Calculated properties

β-gallia, defect pair of a Li dopant on a Ga site and a Zn dopant on a Ga site | PBE0 | binding energy (positive if they attract) (Li_Ga(+1) + Zn_Ga(-1) → Li_Ga–Zn_Ga(0)) 0.93 eV | binding energy (positive if they attract) (Li_Ga(0) + Zn_Ga(-1) → Li_Ga–Zn_Ga(-1)) 0.36 eV | binding energy (positive if they attract) (Li_Ga(-1) + Zn_Ga(-1) → Li_Ga–Zn_Ga(-2)) -0.13 eV | binding energy (positive if they attract) (Li_Ga(-2) + Zn_Ga(-1) → Li_Ga–Zn_Ga(-3)) -0.81 eV